At the PBEsol on rescaled r²SCAN geometries (VASP) level, Sc solute atom at an Ag lattice site, coherent TB on (111), in Ag (space group #225) (remark: not checked against measurements) shows a segregation energy (on the site nearest the fault plane, negative if bound) of 0.008 eV and a segregation energy (on the lowest site near the fault, negative if bound) of -0.004 eV.